Computed values

| formula | symmetry | system | theory | remark | result | measured |
|---|---|---|---|---|---|---|
| PdReTe4 | P-3m1 | - | rev-vdW-DF2 | - | mass per unit volume 8.751 g/cm3; mean nearest-neighbor separation 2.713 angstrom; length of lattice vector a 3.954 angstrom; c-axis lattice parameter 11.26 angstrom; average of the 6 shortest interatomic distances from the Re site 2.726 angstrom | - |
| TiSnSe2Te2 | P3m1 | - | rev-vdW-DF2 | - | mass per unit volume 5.961 g/cm3; mean nearest-neighbor separation 2.772 angstrom; length of lattice vector a 3.657 angstrom; c-axis lattice parameter 13.94 angstrom; average of the 6 shortest interatomic distances from the Sn site 2.978 angstrom | - |
| YCl | P-3m1 | - | r²SCAN+D3(BJ) | - | mass per unit volume 3.727 g/cm3; mean nearest-neighbor separation 2.764 angstrom; length of lattice vector a 3.678 angstrom; c-axis lattice parameter 9.457 angstrom; average of the 3 shortest interatomic distances from the Cl site 2.764 angstrom | - |
| ScLuSi2O7 | C2/m | 67% unlike-species pairs, C2 ordering | r2SCAN | - | mass per unit volume 4.862 g/cm3; mean nearest-neighbor separation 1.722 angstrom; length of lattice vector a 10.33 angstrom; length of lattice vector b 8.653 angstrom; c-axis lattice parameter 6.656 angstrom; angle β between the conventional lattice vectors a and c 116.9 ° | - |
| TiSiSe2 | Pmm2 | - | rev-vdW-DF2 | - | mass per unit volume 4.809 g/cm3; mean nearest-neighbor separation 2.602 angstrom; length of lattice vector a 3.501 angstrom; length of lattice vector b 3.562 angstrom; c-axis lattice parameter 6.477 angstrom; Se-site bond distance averaged over the first neighbor shell 2.622 angstrom | - |
| Bi2Fe2Rb | I4/mmm | collinear AFM, moments changing sign from one (100) plane to the next | PBEsol | - | mass per unit volume 7.875 g/cm3; mean nearest-neighbor separation 2.861 angstrom | - |
| ScNi2Si2 | I4/mmm | - | PBE | - | mass per unit volume 5.178 g/cm3; mean nearest-neighbor separation 2.409 angstrom; length of lattice vector a 3.820 angstrom; c-axis lattice parameter 9.602 angstrom; average of the 16 shortest interatomic distances from the Sc site 3.004 angstrom | a = 3.806, c = 9.579 Å (tetragonal) |
| quartz-type AlAsO4 | - | - | PBE | - | mass per unit volume 3.150 g/cm3; mean nearest-neighbor separation 1.724 angstrom; length of lattice vector a 5.137 angstrom; c-axis lattice parameter 11.48 angstrom; average of the 4 shortest interatomic distances from the As site 1.716 angstrom | density 3.359 g/cm³ (trigonal), a = 5.03, c = 11.23 Å (trigonal) |
| Fe2RuPd | P4/mmm | - | PBE | not the ground state | mass per unit volume 10.06 g/cm3; mean nearest-neighbor separation 2.619 angstrom; length of lattice vector a 2.666 angstrom; c-axis lattice parameter 7.414 angstrom; average of the 12 shortest interatomic distances from the Ru site 2.624 angstrom | - |
| Mn2Ir3Au3 | P-4m2 | - | PBEsol | - | mass per unit volume 17.86 g/cm3; mean nearest-neighbor separation 2.717 angstrom; length of lattice vector a 3.901 angstrom; c-axis lattice parameter 7.805 angstrom; average of the 12 shortest interatomic distances from the Ir site 2.750 angstrom | - |
| AuGa3 | I4/mmm | - | PBEsol | - | mass per unit volume 9.787 g/cm3; mean nearest-neighbor separation 2.874 angstrom; length of lattice vector a 4.177 angstrom; c-axis lattice parameter 7.900 angstrom; shortest Au nearest-neighbor distance 2.874 angstrom | - |
| HgCs2Br4 | P2_1 | - | PBEsol | - | mass per unit volume 4.694 g/cm3; mean nearest-neighbor separation 2.892 angstrom; length of lattice vector a 7.459 angstrom; length of lattice vector b 7.724 angstrom; c-axis lattice parameter 10.29 angstrom; angle β between the conventional lattice vectors a and c 110.2 ° | - |
| GeO2 | P6_322 | - | PBE | - | mass per unit volume 3.190 g/cm3; mean nearest-neighbor separation 1.750 angstrom; length of lattice vector a 5.207 angstrom; c-axis lattice parameter 9.277 angstrom; average of the 4 shortest interatomic distances from the Ge site 1.757 angstrom | GeO2 (tetragonal, P42/mnm): density 6.239 g/cm³ (298 K) |
| SnPO3 | P2_1/c | - | PBE | - | mass per unit volume 3.092 g/cm3; mean nearest-neighbor separation 1.668 angstrom; length of lattice vector a 5.579 angstrom; length of lattice vector b 8.396 angstrom; c-axis lattice parameter 10.62 angstrom; angle β between the conventional lattice vectors a and c 121.4 ° | - |
| In2GaP3 | Imm2 | - | PBE | - | mass per unit volume 4.439 g/cm3; mean nearest-neighbor separation 2.452 angstrom; length of lattice vector a 4.099 angstrom; length of lattice vector b 12.31 angstrom; c-axis lattice parameter 5.817 angstrom; average of the 4 shortest interatomic distances from the P site 2.516 angstrom | - |
| PtHfS2Se2 | P-3m1 | - | PBE+D3(BJ) | - | mass per unit volume 7.959 g/cm3; mean nearest-neighbor separation 2.527 angstrom; length of lattice vector a 3.626 angstrom; c-axis lattice parameter 10.91 angstrom; average of the 6 shortest interatomic distances from the Hf site 2.650 angstrom | - |
| ordered CdSe0.5Te0.5 | R-3m | - | PBEsol | - | mass per unit volume 7.255 g/cm3; mean nearest-neighbor separation 2.878 angstrom; length of lattice vector a 4.089 angstrom; c-axis lattice parameter 20.46 angstrom; average of the 6 shortest interatomic distances from the Cd site 2.914 angstrom | - |
| ordered TiSe1.25Te0.75 | Pm | - | r²SCAN+D3(BJ) | - | mass per unit volume 5.487 g/cm3; mean nearest-neighbor separation 2.615 angstrom; length of lattice vector a 6.198 angstrom; length of lattice vector b 3.576 angstrom; c-axis lattice parameter 13.24 angstrom; angle β between the conventional lattice vectors a and c 91.52 ° | - |
| AlGa2N3 | Cc | - | PBE | - | mass per unit volume 5.069 g/cm3; mean nearest-neighbor separation 1.924 angstrom; length of lattice vector a 5.510 angstrom; length of lattice vector b 9.543 angstrom; c-axis lattice parameter 5.510 angstrom; angle β between the conventional lattice vectors a and c 109.5 ° | - |
| PdCoFe2 | P4/mmm | - | PBEsol | - | mass per unit volume 9.506 g/cm3; mean nearest-neighbor separation 2.507 angstrom; length of lattice vector a 2.708 angstrom; c-axis lattice parameter 19.80 angstrom; average of the 12 shortest interatomic distances from the Pd site 2.667 angstrom | - |
| ZrHfC2 | Pmmn | - | r2SCAN | - | mass per unit volume 9.558 g/cm3; mean nearest-neighbor separation 2.325 angstrom; length of lattice vector a 3.304 angstrom; length of lattice vector b 4.673 angstrom; c-axis lattice parameter 6.610 angstrom; average of the 6 shortest interatomic distances from the Hf site 2.327 angstrom | - |
| PbCl2-type BaF2 | - | - | PBEsol | - | mass per unit volume 5.561 g/cm3; mean nearest-neighbor separation 2.606 angstrom; length of lattice vector b 4.013 angstrom; average of the 7 shortest interatomic distances from the Ba site 2.648 angstrom | density 5.409 g/cm³ (orthorhombic) |
| In2NP | P3m1 | - | PBEsol | - | mass per unit volume 5.662 g/cm3; mean nearest-neighbor separation 2.266 angstrom; length of lattice vector a 3.819 angstrom; c-axis lattice parameter 6.375 angstrom; In-site bond distance averaged over the first neighbor shell 2.251 angstrom | - |
| FeNi3 | Pmmn | - | PBEsol | - | mass per unit volume 9.105 g/cm3; mean nearest-neighbor separation 2.450 angstrom; length of lattice vector a 3.994 angstrom; length of lattice vector b 4.943 angstrom; c-axis lattice parameter 4.284 angstrom; shortest Ni nearest-neighbor distance 2.447 angstrom | - |
| AlGaBSb3 | C222_1 | - | PBE | - | mass per unit volume 5.128 g/cm3; mean nearest-neighbor separation 2.445 angstrom; length of lattice vector a 5.942 angstrom; length of lattice vector b 17.54 angstrom; c-axis lattice parameter 5.877 angstrom; Sb-site bond distance averaged over the first neighbor shell 2.334 angstrom | - |
| AlGa4ScN6 | P3m1 | - | PBE | - | mass per unit volume 4.992 g/cm3; mean nearest-neighbor separation 1.967 angstrom; length of lattice vector a 3.248 angstrom; c-axis lattice parameter 15.84 angstrom; average of the 4 shortest interatomic distances from the Sc site 2.058 angstrom | - |
| Ti2SnBa3O9 | Cmmm | - | PBEsol | - | mass per unit volume 6.521 g/cm3; mean nearest-neighbor separation 2.145 angstrom; length of lattice vector a 5.691 angstrom; length of lattice vector b 17.07 angstrom; c-axis lattice parameter 4.039 angstrom; average of the 12 shortest interatomic distances from the Ba site 2.849 angstrom | - |
| RuTiSr2O6 | P4/mmm | - | PBEsol | - | mass per unit volume 5.921 g/cm3; mean nearest-neighbor separation 2.093 angstrom; length of lattice vector a 3.874 angstrom; c-axis lattice parameter 7.853 angstrom; average of the 12 shortest interatomic distances from the Sr site 2.752 angstrom | - |
| Bi2NbTaO10 | Pm | - | r2SCAN | - | mass per unit volume 6.736 g/cm3; mean nearest-neighbor separation 1.945 angstrom; length of lattice vector a 3.947 angstrom; length of lattice vector b 3.951 angstrom; c-axis lattice parameter 13.46 angstrom; angle β between the conventional lattice vectors a and c 90.06 ° | - |
| MgLiSn | F-43m | - | PBE | - | mass per unit volume 3.750 g/cm3; mean nearest-neighbor separation 2.783 angstrom; length of lattice vector a 6.428 angstrom; average of the 8 shortest interatomic distances from the Li site 2.783 angstrom | - |
| Al3Sb2As | P3m1 | - | PBEsol | - | mass per unit volume 4.072 g/cm3; mean nearest-neighbor separation 2.564 angstrom; length of lattice vector a 4.251 angstrom; c-axis lattice parameter 10.41 angstrom; average of the 4 shortest interatomic distances from the Sb site 2.640 angstrom | - |
| HfSnSr2O6 | P4/mmm | - | PBE | - | mass per unit volume 6.704 g/cm3; mean nearest-neighbor separation 2.226 angstrom; length of lattice vector a 4.139 angstrom; c-axis lattice parameter 8.217 angstrom; average of the 6 shortest interatomic distances from the Sn site 2.060 angstrom | - |